the reaction CH2C(CH)CH2* → CH2C(C)CH2* + H* on Mo/N-terminated β-Mo2N(001)
functional: harmonic transition-state theory on RPBE//rev-vdW-DF2
remark: the program warned about an electronic state
log₁₀ of the forward rate constant kf (s⁻¹) at 200 °C: 11.6
log₁₀ of the forward rate constant kf (s⁻¹) at 300 °C: 11.8
log₁₀ of the forward rate constant kf (s⁻¹) at 400 °C: 12.0
log10 of the backward rate constant in site⁻¹ s⁻¹ at 300 °C and unit coverages: 9.2